First-principles data

NaInW2O8 [P2/c] was studied in r2SCAN meta-GGA, where its maximum polar-mode LO frequency ωLO equals 990 cm⁻¹. calcite-type aluminum orthoborate [R-3c] was studied in r2SCAN meta-GGA, where its maximum polar-mode LO frequency ωLO equals 1452 cm⁻¹. Within r2SCAN and r2SCAN+rVV10, O4Sb2Sr [C2/m] is found to have a maximum polar-mode LO frequency ωLO of 752 cm⁻¹. Within r2SCAN meta-GGA, Zn(OH)F [Pnma] is found to have a maximum polar-mode LO frequency ωLO of 3719 cm⁻¹. Within r2SCAN meta-GGA, Sr3CaSn4O12 [Pm] is found to have a maximum polar-mode LO frequency ωLO of 745 cm⁻¹. Within r2SCAN meta-GGA, hexagonal elpasolite Cs2F6GaNa is found to have a maximum polar-mode LO frequency ωLO of 513 cm⁻¹. Within r2SCAN meta-GGA, olivine-type CaGaO4Y [Pnma] is found to have a maximum polar-mode LO frequency ωLO of 740 cm⁻¹. zinc bromide (ZnBr2) [I41/acd] was studied in r2SCAN and r2SCAN+rVV10, where its maximum polar-mode LO frequency ωLO equals 243 cm⁻¹. Within PBEsol+U, alpha-ferric oxide is found to have a maximum polar-mode LO frequency ωLO of 619 cm⁻¹. Within r2SCAN meta-GGA, AgCr2O8Y [I-4] is found to have a maximum polar-mode LO frequency ωLO of 949 cm⁻¹. Within r2SCAN and HSE06, GdCOB (Ca4GdO(BO3)3) [Cm] is found to have a maximum polar-mode LO frequency ωLO of 1363 cm⁻¹. Cu2O4Sc [C2/c] was studied in r2SCAN and HSE06, where its maximum polar-mode LO frequency ωLO equals 709 cm⁻¹. Within r2SCAN meta-GGA, HgK2O2 [I4/mmm] is found to have a maximum polar-mode LO frequency ωLO of 696 cm⁻¹. Within r2SCAN meta-GGA, HfO6SrTe [P-31c] is found to have a maximum polar-mode LO frequency ωLO of 714 cm⁻¹. Within r2SCAN meta-GGA, Sr2Sc2(B2O5)(BO3)2 [P-1] is found to have a maximum polar-mode LO frequency ωLO of 1491 cm⁻¹. CaBe2As2 [P-3m1] was studied in r2SCAN meta-GGA, where its maximum polar-mode LO frequency ωLO equals 501 cm⁻¹. MnS3Ti [R-3] was studied in r2SCAN and HSE06, where its maximum polar-mode LO frequency ωLO equals 403 cm⁻¹. Within r2SCAN and HSE06, Co2MnSe4 [Fd-3m] is found to have a maximum polar-mode LO frequency ωLO of 286 cm⁻¹. cobalt(II) fluoride (CoF2) [Fm-3m] was studied in r2SCAN+U and HSE06, where its maximum polar-mode LO frequency ωLO equals 458 cm⁻¹. Within r2SCAN+U and HSE06, Fe5O4F8 [Cmmm] is found to have a maximum polar-mode LO frequency ωLO of 749 cm⁻¹. Within r2SCAN meta-GGA, BaCaO7V2 [Pnma] is found to have a maximum polar-mode LO frequency ωLO of 1001 cm⁻¹. V2F7 [C2/c] was studied in r2SCAN+U and HSE06, where its maximum polar-mode LO frequency ωLO equals 834 cm⁻¹. lead sulfide (PbS) [Pnma] was studied in r2SCAN and r2SCAN+rVV10, where its maximum polar-mode LO frequency ωLO equals 259 cm⁻¹. In the lab, PbS (cubic, Fm-3m) shows a zone-centre LO phonon of 212 cm⁻¹. Ag2BaSe4Si [I-42m] was studied in r2SCAN and r2SCAN+rVV10 (remark: has imaginary modes), where its maximum polar-mode LO frequency ωLO equals 428 cm⁻¹.